K2LaBiS4 in P2/m by r2SCAN shifted to the HSE06 gap + SOC → refractive index at 589 nm (nearly perpendicular to the ab plane) 2.54, refractive index at 589 nm (at 4° from a) 2.83, refractive index at 589 nm (along b) 2.90
C13H20BNO2 in P-1 by r2SCAN+rVV10 shifted to the HSE06 gap → refractive index at 589 nm (at 49° from a) 1.59, refractive index at 589 nm (at 6° from b) 1.73, refractive index at 589 nm (at 46° from c) 1.76
In2O4W in P-3m1 by r2SCAN+U shifted to the HSE06 gap → refractive index at 589 nm (across c) 2.48, refractive index at 589 nm (along c) 2.26
O2Sc2Se in P-3m1 by r2SCAN shifted to the HSE06 gap → refractive index at 589 nm (across c) 2.65, refractive index at 589 nm (along c) 2.71
AuRbSe in Cmcm by r2SCAN+rVV10 shifted to the HSE06 gap → refractive index at 589 nm (along a) 2.07, refractive index at 589 nm (along b) 2.43, refractive index at 589 nm (along c) 2.54
F8Rb3Tl3Zn in R-3m by r2SCAN shifted to the HSE06 gap → refractive index at 589 nm (across c) 1.69, refractive index at 589 nm (along c) 1.68
Br8In3K3Sn in R-3m by r2SCAN+rVV10 shifted to the HSE06 gap → refractive index at 589 nm (across c) 2.05, refractive index at 589 nm (along c) 2.04
La3NbO7 in C2221 by r2SCAN shifted to the HSE06 gap → refractive index at 589 nm (along a) 2.13, refractive index at 589 nm (along b) 2.14, refractive index at 589 nm (along c) 2.10
BeHgS2 in Pna21 by r2SCAN shifted to the HSE06 gap → refractive index at 589 nm (along a) 2.60, refractive index at 589 nm (along b) 2.76, refractive index at 589 nm (along c) 2.72
K2Li2PaSe4 in C2/m by r2SCAN+rVV10 shifted to the HSE06 gap → refractive index at 589 nm (at 6° from c) 2.14, refractive index at 589 nm (nearly perpendicular to the bc plane) 2.22, refractive index at 589 nm (along b) 2.24
K3Bi2TiTe6 in C2/m by r2SCAN+rVV10 shifted to the HSE06 gap → refractive index at 589 nm (perpendicular to the ab plane) 2.82, refractive index at 589 nm (along b) 3.32, refractive index at 589 nm (along a) 3.53
BaMn2O(PO4)2 in C2 by r2SCAN+U shifted to the HSE06 gap → refractive index at 589 nm (along b) 1.76, refractive index at 589 nm (at 27° from c) 1.85, refractive index at 589 nm (at 32° from a) 1.90